{"formula": "gas-phase reaction TiH(OEt)3 → Ti(OEt)2 + EtOH", "xc": "PBE0-D3(BJ)", "remark": "not checked against measurements; the saddle lies below the separated products; the products need a change of spin", "enthalpy of activation, ΔH‡, at T = 298 K for one step [kJ/mol]": 234.0, "one-step activation entropy at 298 K and 1 bar [J/(mol K)]": 7}
{"formula": "gas-phase reaction ZrF4 + HCl → ZrClF3 + HF", "xc": "PBE0-D3(BJ)//ωB97X-D3(BJ)", "remark": "the same calculation in ωB97M-V missed its lab check on activation energies; the saddle lies below the separated products", "activation enthalpy ΔH‡ at 298 K for the singlet pathway from isolated reactants [kJ/mol]": 7.2}